Calculated properties

PBEsol predicts that Rb2Se3 (Cmc21) (-2.25% uniaxial strain along [010]) has a longest distance from Rb to its first shell of neighbours of 3.892 Å and a mean transverse strain of 0.687 %.

r2SCAN gives rubidium-intercalated graphite (RbC8) (uniaxial [010] strain of +1.2%) a longest distance from Rb to its first shell of neighbours of 3.183 Å and a mean transverse strain of -0.137 %.

PBEsol predicts that KRbY2Cd2As4 (Cm) (+3% biaxial strain in the (001) plane) has a longest distance from Rb to its first shell of neighbours of 4.383 Å and a strain normal to the (001) plane of -2.346 %.

PBE predicts that Cs3KRb2Cl3Br3 (Cmm2) has a longest distance from Rb to its first shell of neighbours of 4.335 Å.